Task: estimate the r2SCAN on r2SCAN+rVV10 geometries result for the reaction Ta-N + H2 → Ta-H + H-N of one molecule with one Ta-N bond in a-Ta3N5 (lowest-lying among such bonds considered) (remark: the same calculation in r2SCAN+rVV10 missed its lab check on reaction energies; a learned potential made the glass; the search is unsure in glasses with a metal; the attacked bond doesn't fully break).
Answer: net reaction energy E_rxn (reference: molecule in vacuum and empty glass matrix, negative values favorable) -0.23 eV

Q: What does PBEsol on HSE06 geometries give for the complex formed by silicon replacing hafnium and magnesium replacing hafnium in monoclinic HfO2 (P2_1/c, monoclinic) (charge -1, spin 1/2, about C1 symmetry, nucleus: O with 1 Si at 1.83 Å and 2 Hf at 2.10 to 2.11 Å, 2.47 Å from the atom with the most spin) (remark: this charge is never the stable one)?
A: The isotropic ¹⁷O hyperfine constant A_iso is -2.99 MHz, the uniaxial hyperfine constant b of the oxygen-17 nucleus (A∥ = a + 2b) is -4.81 MHz, the quadrupolar coupling constant χ of oxygen-17 is -2.57 MHz and the integrated spin magnetization in the atom's Voronoi volume is 0.029 electrons.

Task: estimate the rev-vdW-DF2//r2SCAN+rVV10 result for the reaction Cl* + H* → HCl(g) (recombinative desorption) at the two atoms of the upper terrace's last dimer (Ge-Cl and Ge-H) on stepped Si(001)-(2×1) (rebonded SB steps, otherwise clean) (in-plane supercell area 4.73 nm²) (remark: r2SCAN+rVV10 missed its lab check on barriers; a structure isn't fully relaxed; the saddle may be that of another motion; the steps were kept buckled, though a level form with spins is lower in some methods).
Answer: energy barrier 1.53 eV, energy barrier of the reverse surface reaction, from adsorbed products 0.11 eV and maximum uphill energy along the full pathway through desorption, from any state to any later one 1.60 eV

Task: estimate the DFT-PBEsol result for a single layer of NbOI2-structured NbOClI with Cl and I alternating on the bridging sites and the metal atoms paired across Cl (paraelectric reference structure, lattice constants of the ferroelectric phase) (remark: not checked against measurements).
Answer: ΔE relative to the polar phase 5.21 meV per 8-atom cell

Q: What does ωB97M-V/SMD//B3LYP-D4 give for the second intermediate in the aqueous cleavage of the Si-O bond of Si(CF3)(OH)2-OSiH3 (a cluster model of a low-k film or a silane's monolayer) by HF2⁻ (3 further explicit waters, etchant at 1 mol/L, associative path; at this point: adduct)?
A: The Wiberg bond index of the Si–O bond to the leaving group is 0.38, the intrinsic atomic orbital partial charge on the central silicon atom is 1.77 e, the IAO charge on the leaving O is -0.86 e and the bond order (Wiberg) of the new Si–F linkage is 0.55.

Task: estimate the r2SCAN-D4/SMD//B3LYP-D4 result for the aqueous cleavage of the Si-Ge bond of SiH2(GeH3)-GeH3 (a cluster model of SiGe) by HF with H3O⁺ (3 further explicit waters, etchant at 1 mol/L, its parts already together, associative path) (remark: this method missed its lab check).
Answer: G(reactant complex) − G(separated reactants) at 25 °C 28.3 kJ mol⁻¹, relative free energy ΔG of the adduct IM1 at 25 °C (separated reactants taken as zero) 111.9 kJ mol⁻¹, ΔG(IM2) relative to isolated reactants (bond cleaved, new group on central atom, T = 25 °C) 133.1 kJ mol⁻¹ and relative Gibbs energy of the post-reaction complex (25 °C, separated reactants as zero) -21.1 kJ mol⁻¹

Q: What does r2SCAN-D4//ωB97X-D3(BJ) give for the product complex (PC) for MoCl4F + HF → MoCl3F2 + HCl (protolysis, gas phase) (S = 1/2) (remark: not checked against measurements)?
A: The H(298 K) − ΣH(free reactants, 298 K) is -40.2 kJ mol⁻¹.

Task: estimate the HSE06-D3(BJ)//r2SCAN+rVV10 result for the reaction O-SiH2(NEt2)* + H2O2 → O-SiH2(OOH)* + HNEt2 (co-reactant's ligand exchange; following O-H* + SiH2(NEt2)2 → O-SiH2(NEt2)* + HNEt2; the grafted Si is bonded to one O of the surface) on (101)-oriented alpha-cristobalite SiO2 with a silanol number of 4.9 OH/nm2 (all single silanols) (A_cell = 1.63 nm²).
Answer: theoretical band gap of the thin slab before the reaction step (surface states included) 6.03 eV, vacuum-referenced highest occupied level of the unreacted slab -6.91 eV and lowest unoccupied energy level of the starting slab with respect to vacuum -0.88 eV